DFT results

perovskite BaTiO₃ with 2 Ta substituting for Ti and 1 Ba vacancy per 8 formula units, lowest-energy configuration found, zero stress, space group Cm, pseudocubic axes with a ≤ b ≤ c by DFT (LDA) (remark: the same calculation in PBEsol on the r2SCAN+rVV10 structure missed its lab check) → optical relative permittivity parallel to a 6.06, high-frequency relative permittivity ε∞ in the b direction 6.06, high-frequency dielectric constant along c 5.89
beta1-NiZn [P4/mmm] by DFT-PBEsol → cell length a 2.666 Å, lattice constant c 3.229 Å; vs experimental value: a = 2.747, c = 3.178 Å (tetragonally distorted CsCl type)
Si(100)-(2×1), with one H on each dimer atom, etch step (*Si)SiCl3 → *SiCl + SiCl2(g) (SiCl2 leaving; once the site has reacted with 2 HCl), 1.18 nm² cell by transition-state theory on r2SCAN+rVV10 (remark: this method missed its lab check on barriers; the products lie above the transition state) → log10(k/s⁻¹) for barrier crossing at 25 °C -15.0, log10(k/s⁻¹) for barrier crossing at 250 °C -2.7, log10(k/s⁻¹) for barrier crossing at 600 °C 3.8
cubic zinc-blende Al₀.₈₃Sc₀.₁₇N with 8.33% of the cations substituted by La, no applied stress, one SQS realization with cell contents Al₃₆Sc₈La₄N₄₈ by HSE06 on r2SCAN+rVV10 geometries (remark: not checked against measurements) → VBM relative to wurtzite, aligned at the anions -0.14 eV, conduction band minimum relative to that of the wurtzite phase, anion-aligned -0.18 eV
second transition state in the aqueous cleavage of the Si-F bond of Si(OH)2F-F by water, 3 further explicit waters, in pure water, associative path; at this point: H transfer by B3LYP-D4/C-PCM → length of the Si–F bond to the leaving group 1.692 Å, absolute value of the imaginary frequency 272 1/cm
Si-doped Ta(110) with 0.25 ML Si substituted in the surface layer by r2SCAN+rVV10 (remark: the added element's arrangement is assumed) → d-band centroid of outermost-layer Ta measured from the Fermi level 1.08 eV
wurtzite cadmium(II) sulfide, fluorine-on-sulfur substitution (F_S) by hybrid DFT (HSE06) (remark: this method missed its lab check) → upper limit of the stable charge-state range 1 e, minimum stable charge state 0.00 e
vacuum-separated HfO₂ (001) slab containing 6 cation planes and constructed from the non-centrosymmetric orthorhombic structure (space group Pca2_1), c as the polar axis, biaxial strain of +1.5%, OH⁻/H⁺ adsorbed on the positive/negative polar surfaces, 1 each per 27 Å² by PBEsol on r2SCAN+rVV10 geometries (remark: not checked against measurements; rough, as the bare film leaves this phase) → energy of reaction of the pristine film with H₂O, per charge pair formed on its faces (negative if exothermic) -0.886 eV
model of the native oxide film on cobalt, wurtzite CoO(0001) with bridging OH at a surface density of 5.7 nm⁻², reaction Ru(EtCp)2 → Ru(EtCp)* + EtCp* (Ru(EtCp)2 = bis(ethylcyclopentadienyl)ruthenium), surface cell area 1.40 nm² by rev-vdW-DF2//r2SCAN+rVV10 (remark: r2SCAN+rVV10 missed its lab check on barriers; a lower path may exist; the saddle covers only part of the step; this method nearly closes the oxide's gap) → activation energy from the adsorbed state 2.21 eV, ETS relative to the separated reactants 1.42 eV
neutral Ir atom interacting with a second neutral Ir atom in vacuum, different orbitals for different spins, lowest state found by scalar-relativistic r2SCAN → twice the total spin projection (2S_z) at 1.8 Å 2, twice the total spin projection (2S_z) at 2 Å 4, twice the total spin projection (2S_z) at 2.2 Å 4
gas-phase dissociative ionization e⁻ + CuCl(NCMe) → Cu(NCMe)⁺ + Cl + 2 e⁻, NCMe: acetonitrile by CCSD(T)//ωB97X-D3(BJ) (remark: not checked against measurements) → thermochemical reaction threshold ΔE(0 K) 10.64 eV
GaN in the P63mc structure containing 6.1×10²⁰ oxygen impurities per cubic centimeter on 1.39% of the nitrogen lattice positions, without spin-orbit coupling, periodic arrangement of neutral dopant atoms, undoped bulk r2SCAN cell dimensions by LAK on r2SCAN geometries (remark: the same calculation in HSE06 missed its lab check) → ΔEBM (pristine host, rigid-band model, equal electron density) 1.049 eV, m*_opt (undoped host, rigid bands, same electron concentration) 0.373 mₑ, unscreened ħω_p (undoped host, rigid bands, same electron concentration) 1.50 eV